Simulation summary

Task: estimate the r2SCAN meta-GGA result for RaN4 (Pnma, no. 62).
Answer: transparency bandwidth above the lowest plasmon energy 7.23 eV, width of the hyperbolic energy window 0.24 eV, metric chroma (C*) 21, L* 79, a* (redness/greenness) 1 and CIE 1976 colour parameter b* 21

Task: estimate the r2SCAN meta-GGA result for NdCa3O4 (R-3m, no. 166).
Answer: transparency bandwidth above the lowest plasmon energy 0.05 eV, width of the hyperbolic energy window 1.53 eV, metric chroma (C*) 59, L* 58, a* (redness/greenness) -21 and CIE 1976 colour parameter b* 55